Within r2SCAN molecular dynamics, the recoil ejection of HfF from the surface of reconstructed clean monoclinic HfO2(001) in which each replaced O then gave way to 2 F, at 0.9 per nm² (Hf at z_top − 1.42 Å (z_top = highest atom), HfF kicked as one unit along the outward normal with its shared ligands, bonded to the surface via 6 Hf-O and 1 F-Hf, A = 1.06 nm², T = 0 K, 23.85 eV recoil, single trajectory, fragment = kicked atoms + ligands that went with them − any that came off) is found to have a magnetic moment within the departing fragment's atomic spheres (at 100.01 fs) of 0.00 μB, a magnetic moment within the departing fragment's atomic spheres (at 122.41 fs) of 0.00 μB, a magnetic moment within the departing fragment's atomic spheres (at 149.62 fs) of 0.00 μB, a magnetic moment within the departing fragment's atomic spheres (at 179.3 fs) of 0.00 μB, a magnetic moment within the departing fragment's atomic spheres (at 211.15 fs) of 0.00 μB and a magnetic moment within the departing fragment's atomic spheres (at 259.93 fs) of 0.00 μB.